First-principles data

Task: estimate the harmonic transition-state theory on RPBE//rev-vdW-DF2 result for the elementary step star-C4(ads) → CCC(ads) + C(ads) on Rh(211) (star-C4: three bare carbon atoms around a fourth).
Answer: log10 of the forward rate constant in s⁻¹ (200 °C) 8.8, log10 of the forward rate constant in s⁻¹ (300 °C) 9.6, log10 of the forward rate constant in s⁻¹ (400 °C) 10.1 and log10 of the backward rate constant in s⁻¹ (300 °C, per site at unit coverages) -1.2

Task: estimate the one-shot HSE06 on r2SCAN+rVV10 orbitals and geometries result for an M-phase (P21/c) HfO2 (001) film with 6 layers of metal ions and vacuum on both sides (with 1 adsorbed H2O per face in a 26 Å² surface unit cell) (remark: this method missed its lab check; sensitive to the arrangement of H; the k-mesh can miss a band edge).
Answer: ionisation energy (from the bulk band edge, mean of both faces) 7.85 eV

Q: What does r2SCAN+rVV10 give for H2 adsorbed on a full inhibitor layer of ethanethiol (bound by EtSH → C2H5S* + ½ H2; 6.1 per nm²) on Cu (111), bare (supercell area of 1.48 nm²)?
A: The shortest distance from the molecule's H to the surface's C is 3.11 Å and the net Bader charge of the adsorbed molecule is 0.00 e.

Task: estimate the r2SCAN-D4//ωB97X-D3(BJ) result for the gas-phase dissociative ionization e⁻ + GaCl(OiPr) → Ga(OiPr) + Cl⁺ + 2 e⁻ (remark: not checked against measurements).
Answer: thermochemical threshold energy at 0 K 15.42 eV

Q: What does transition-state theory on rev-vdW-DF2//r2SCAN+rVV10 give for the ligand transfer F* + BCl3 → Cl* + BFCl2, which hands Cl to a top Si atom (originally bonded to 3 N and 1 F) on β-Si3N4(0001) at a coverage of 6.0 F nm⁻² plus 6.0 NH nm⁻² (cell area 1.50 nm²) (remark: r2SCAN+rVV10 missed its lab check on barriers)?
A: The log10 of the rate of crossing the barrier in s⁻¹ (from the gas at 1 Torr, per free site, 150 °C) is -14.2, the log10 of the rate of crossing the barrier in s⁻¹ (from the gas at 1 Torr, per free site, 250 °C) is -11.3, the log10 of the rate of crossing the barrier in s⁻¹ (from the gas at 1 Torr, per free site, 350 °C) is -9.3, the log10 of the rate constant of crossing the barrier in s⁻¹ (from the adsorbed state, 150 °C) is -6.5, the log10 of the rate constant of crossing the barrier in s⁻¹ (from the adsorbed state, 250 °C) is -3.1 and the log10 of the rate constant of crossing the barrier in s⁻¹ (from the adsorbed state, 350 °C) is -0.8.

Task: estimate the r²SCAN result for an O atom (bonded to 2 In and 2 Zn; 3.30 Å from the defect) at an O vacancy (charge +2; the missing O was bonded to 3 In; nearest metals In at 2.3 Å, In at 2.4 Å, In at 3.0 Å, Ga at 3.5 Å and In at 3.6 Å) in a-InGaZnO4 (low density, 5.53 g/cc) (remark: such values missed their lab check; a learned potential made the glass; includes a lasting rearrangement of the glass).
Answer: quadrupole coupling C_Q of ¹⁷O 1.07 MHz and field-gradient asymmetry η 0.39

Task: estimate the RPA+rSE@PBEsol//r2SCAN+rVV10 result for CH4 adsorbed on Si(100)-(2×1), with one H on each dimer atom (coverage 0.85 per nm², intact) (remark: not checked against measurements).
Answer: adsorption energy (negative if bound) -0.12 eV

Task: estimate the PBEsol result for orthorhombic Pca2_1 HfO2:Y (6.25% of cation sites) with compensating vacancies on 1.56% and additional uncompensated vacancies on 3.12% of the O sites (no applied stress, one quasirandom Hf30Y2O61 supercell, single-domain homogeneous reversal, Pbcm-mediated, O crossing from one side of the cation planes to the other) (remark: not checked against measurements; an electronic state is unsure).
Answer: switching barrier 156.3 meV per formula unit, energy of the reversed state relative to the start, with the dopants left in place 17.7 meV per formula unit and spontaneous polarization (half the charge switched along c) 66.0 μC/cm²

Q: What does r2SCAN+rVV10 give for lutetium-doped GaN, rocksalt phase, doping level 33.3% of cation sites (no applied stress, one SQS realization with cell contents Ga32Lu16N48)?
A: The effective coordination number of Ga is 4.7, the mean bond length of Ga is 2.080 Å, the effective coordination number of Lu is 5.8, the mean bond length of Lu is 2.295 Å, the effective coordination number of N is 4.8 and the mean bond length of N is 2.139 Å.

Q: What does r2SCAN on r2SCAN+rVV10 geometries give for a surface Mo atom (bonded to 10 Mo, and to C of the adsorbate; 0.1 Å above the adsorbate-free surface's top heavy atom) beside intact adsorbed 1,3-dimethylimidazol-2-ylidene on bare (110)-oriented molybdenum surface (θ = 0.89 nm⁻²)?
A: The Bader charge of Mo (ground state) is 0.29 e and the Bader charge of Mo (with the core hole, counting its charge) is -0.18 e.

Q: What does LAK on r2SCAN geometries give for an O atom (bonded to 1 In, 1 Ga and 1 Zn at 1.84 to 2.25 Å) in amorphous indium gallium zinc oxide with an atomic ratio of In:Ga:Zn = 3:1:2 (defect-free, melt-quenched sample 5) (remark: such values missed their lab check; a learned potential made the glass; the sign means little, as η is near 1)?
A: The quadrupole coupling C_Q of ¹⁷O is -3.33 MHz.

Task: estimate the rev-vdW-DF2 result for Mo in place of one Si atom 0.6 Å below the Si-terminated hexagonal MoSi2(10-11) surface.
Answer: height of Mo above the clean surface's top atoms -0.32 Å, displacement of Mo from the lattice site 0.26 Å, distance from Mo to the nearest Si 2.59 Å, distance from Mo to the nearest Mo 2.63 Å, Bader charge of Mo 0.28 e and largest displacement of a host atom 0.10 Å

Task: estimate the r²SCAN result for a defect pair of a substitutional Na impurity at the Zn site and a substitutional Ga impurity at the Zn site in ZnO (defect charge of 0) (remark: such values missed their lab check).
Answer: initial-state O 1s binding-energy shift from the perfect crystal (one atom 1.2 Å from the defect's centre) -0.08 eV, initial-state O 1s binding-energy shift from the perfect crystal (mean over 2 atoms 2.5 Å from the defect's centre) 0.61 eV, initial-state O 1s binding-energy shift from the perfect crystal (one atom 2.7 Å from the defect's centre, the lower in value of 2 sorts there) -0.85 eV, initial-state O 1s binding-energy shift from the perfect crystal (one atom 2.7 Å from the defect's centre, the higher in value of 2 sorts there) -0.79 eV, initial-state O 1s binding-energy shift from the perfect crystal (one atom 3.4 Å from the defect's centre) 0.59 eV and initial-state O 1s binding-energy shift from the perfect crystal (one atom 3.6 Å from the defect's centre, the lower in value of 2 sorts there) -0.91 eV

Q: What does r2SCAN+rVV10 give for Ca:ZrO2, monoclinic P21/c, with Ca on 3.12% of cation sites, compensating V_O on 1.56% and uncompensated V_O on 3.12% of O sites (no applied stress, one SQS realization with cell contents Zr31CaO61) (remark: only r2SCAN+rVV10 found the lowest electronic state)?
A: The effective coordination number of Ca is 5.0, the mean bond length of Ca is 2.287 Å, the effective coordination number of Zr is 6.5, the mean bond length of Zr is 2.138 Å, the effective coordination number of O is 3.4 and the mean bond length of O is 2.141 Å.

Q: What does r2SCAN+rVV10 give for monoclinic Hf0.5Zr0.5O2 (P21/c) alloyed with Ge at 6.25% of the metal sites (0% biaxial strain relative to the polar phase's (111) plane, lowest-energy orientation for this phase, one Hf15Zr15Ge2O64 SQS cell) (remark: the monoclinic phase is strongly distorted)?
A: The mean Bader charge of Ge is 2.52 e, the mean Bader charge of Hf is 2.73 e, the mean Bader charge of Zr is 2.69 e and the mean Bader charge of O is -1.35 e.

Q: What does r2SCAN+rVV10 give for antipolar orthorhombic (Pbca) Hf0.5Zr0.5O2 doped with 6.25 cat.% Sc, charge-compensated by oxygen vacancies on 1.56% of the O sites (-3% biaxial strain relative to the polar phase's (001) plane, lowest-energy orientation for this phase, one Hf15Zr15Sc2O63 SQS cell) (remark: not checked against measurements)?
A: The shortest edge of the pseudocubic cell is 4.889 Å, the middle edge of the pseudocubic cell is 5.084 Å and the longest edge of the pseudocubic cell is 5.282 Å.